Calculated properties

Compound, Case, Theory, Remark, Result
reaction of H₃PO₄ with Si(OH)₃–N(CH₃)SiH₃ (model compound for SiCN) that cleaves the Si–N linkage in aqueous solution, "3 further explicit waters, etchant at 1 mol/L, associative path", PBE0-D3(BJ)/SMD//B3LYP-D4, this method missed its lab check; a structure keeps a stray imaginary mode, free energy of the second transition state (Si–N bond breaking) relative to the isolated reactants at 25 °C 11.3 kJ/mol
H₂PO₄⁻-induced splitting of Si(CH₂SiH₃)(OH)₂-NHSiH₃ (SiCN model cluster) at its Si–N bond under aqueous conditions, "3 further explicit waters, etchant at 1 mol/L, associative path", ωB97M-V/C-PCM//B3LYP-D4, "this method missed its lab check; in ωB97M-V/SMD it lies below a neighboring minimum, so is no barrier from that side", free energy of the second transition state (Si–N bond breaking) relative to the isolated reactants at 25 °C 2.5 kJ/mol
breaking of the Ge–O bond of cluster Ge(GeH₃)(OH)₂–OGeH₃ (model of the native oxide on germanium) by HF in water, "3 further explicit waters, etchant at 1 mol/L, associative path", ωB97M-V/C-PCM//B3LYP-D4, "this method missed its lab check; in ωB97M-V/SMD it lies below a neighboring minimum, so is no barrier from that side", "G_rel of the 2nd TS (2 H transfers, T = 25 °C, zero at isolated reactants) 42.5 kJ/mol; G(TS3, H transfer) − G(isolated reactants) at 25 °C 37.2 kJ/mol"
OH⁻-induced splitting of Si(GeH₃)(OH)₂-GeH₃ (SiGe model cluster) at its Si–Ge bond under aqueous conditions, "no further explicit waters, etchant at 1 mol/L, associative path", ωB97M-V/SMD//B3LYP-D4, "this method missed its lab check; in ωB97M-V/SMD it lies below a neighboring minimum, so is no barrier from that side; with so few waters the separated reactants lie too high, so the etchant seems too reactive", free energy of the second transition state (Si–Ge bond breaking) relative to the isolated reactants at 25 °C -55.7 kJ/mol
cleavage of the Si-H bond of Si(OSiH₃)(SiH₃)₂-H by H2O with H₃PO₄ assistance in water (model of the native oxide of Si), "3 further explicit waters, etchant at 1 mol/L, associative path", ωB97M-V/C-PCM//B3LYP-D4, "this method missed its lab check; in ωB97M-V/SMD it lies below a neighboring minimum, so is no barrier from that side", "G_rel of the 2nd TS (2 H transfers, T = 25 °C, zero at isolated reactants) 93.4 kJ/mol"
reaction of HCl with Al(OH)F(H₂O)–OAl(OH)₂(H₂O) (model compound for Al₂O₃) that cleaves the Al–O linkage in aqueous solution, "3 further explicit waters, etchant at 1 mol/L, its parts already together, a path on which the metal first binds the new group", LC-ωPBE-D3(BJ)/SMD//B3LYP-D4, "this method missed its lab check; includes the metal's uptake of water; the metal may hold too few waters; forms with a further bridge, which can be much lower, were left out", free energy of the second transition state (Al–O bond breaking) relative to the isolated reactants at 25 °C -2.6 kJ/mol
"NH₃-induced Si-Br cleavage in Si(SiH₃)₃-Br (halogen-etched Si cluster model, aqueous)", "3 further explicit waters, etchant at 1 mol/L, associative path", PBE0-D3(BJ)/SMD//B3LYP-D4, "this method missed its lab check; no saddle was found, so a constrained structure stands in for it", free energy of the second transition state (Si–Br bond breaking) relative to the isolated reactants at 25 °C 25.2 kJ/mol
Si–O bond cleavage in Si(OSiH₃)F₂-OSiH₃ (a cluster model of SiO₂) by F⁻ in aqueous solution, "no further explicit waters, etchant at 1 mol/L, associative path", DLPNO-CCSD(T)/CBS//B3LYP-D4 plus ωB97M-V/SMD solvation, "this method missed its lab check; no saddle was found, so a constrained structure stands in for it; in ωB97M-V/SMD it lies below a neighboring minimum, so is no barrier from that side; with so few waters the separated reactants lie too high, so the etchant seems too reactive", free energy of the second transition state (Si–O bond breaking) relative to the isolated reactants at 25 °C 23.6 kJ/mol
"aqueous scission of the Si-Si bond in SiF₂-Si by F⁻ together with NH₄⁺ on the edge of a 10-atom silicon cage terminated with H, a cluster model of Si (100)", "3 further explicit waters, etchant at 1 mol/L, its parts already together, associative path", ωB97M-V/SMD//B3LYP-D4, "this method missed its lab check; no saddle was found, so a constrained structure stands in for it; in ωB97M-V/SMD it lies below a neighboring minimum, so is no barrier from that side", "G_rel of the second TS (Si–Si bond rupture, 25 °C, zero at the isolated reactants) 25.9 kJ/mol"
"aqueous B(OH)₂-OSi(OH)₃ + H2O reaction (B-O cleavage, borosilicate glass cluster model)", "4 further explicit waters, in pure water, associative path", ωB97M-V/C-PCM//B3LYP-D4, "this method missed its lab check; in ωB97M-V/SMD it lies below a neighboring minimum, so is no barrier from that side", "G_rel of the 2nd TS (H transfer, 25 °C, reference: reactants at infinite separation) 47.6 kJ/mol"
"SiH₃-SiH₃/HF₂⁻ etch reaction (silicon cluster model, Si-Si bond breaking, aqueous)", "4 further explicit waters, etchant at 1 mol/L, associative path", PBE0-D3(BJ)/SMD//B3LYP-D4, "this method missed its lab check; no saddle was found, so a constrained structure stands in for it", "G_rel of the second TS (Si–Si bond rupture, 25 °C, zero at the isolated reactants) 96.2 kJ/mol"
HF₂⁻-induced splitting of Si(OH)₂F-OSiH₃ (SiO₂ model cluster) at its Si–O bond under aqueous conditions, "6 further explicit waters, etchant at 1 mol/L, associative path", ωB97M-V/C-PCM//B3LYP-D4, "this method missed its lab check; in ωB97M-V/SMD it lies below a neighboring minimum, so is no barrier from that side", "G_rel of the 2nd TS (H transfer, 25 °C, reference: reactants at infinite separation) 28.1 kJ/mol"